Computed values

Ge7S3Se4 in No. 160 (R3m-ordered, unlike-pair fraction 29%) was studied in DFT-PBE, where its electron effective mass equals 0.27 mₑ.
TiGe3O8 in No. 71 was studied in DFT (LDA) (remark: doubtful), where its electron effective mass equals 0.50 mₑ.
Within DFT-PBEsol, ordered W0.5Mo0.5O3 in No. 85 ([100] axis strained uniaxially by -2%) (remark: doubtful) is found to have an electron effective mass of 0.26 mₑ.
titanium dioxide in No. 152 ([0001] axis strained uniaxially by +0.5%) was studied in rSCAN, where its electron effective mass equals 1.22 mₑ. In the lab, unstrained TiO2 (anatase, I41/amd) shows an electron mass of 1 m_e (single crystal).
Within DFT-PBE, Hf2ZrTiO8 in No. 121 is found to have an electron effective mass of 2.75 mₑ.
Si2GeO6 in No. 5 was studied in DFT (LDA), where its electron effective mass equals 0.52 mₑ.
Within DFT (LDA), tetragonal rutile tin dioxide ((110)-plane biaxial strain: +1.5%) is found to have an electron effective mass of 0.16 mₑ. Measurements on unstrained SnO2 (P42/mnm) find an electron mass of 0.3 m_e (density-of-states).
SrAl2SnO6 in No. 121 was studied in DFT (LDA), where its electron effective mass equals 0.34 mₑ.